First-principles data

Compound  Space group  Functional  ε_∞  Lattice contribution to the permittivity ε_latt  Refractive index n  Birefringence Δn  Normal-incidence reflectance below the band gap  Clamped-ion polarisability [Å³ per formula unit]
rhombohedral CuAuF6  R-3  r²SCAN and HSE06  7.62  7.30  2.76  0.170  0.219  17.1